DFT results

Calculations on Zr2STe2Se in Cm, no. 8 with DFT-LDA (remark: doubtful: it includes the strain energy of another functional's geometry) yield a mixing enthalpy with respect to Cm Zr2SSe3 and Cm Zr2STe3 of -1.219 meV/atom.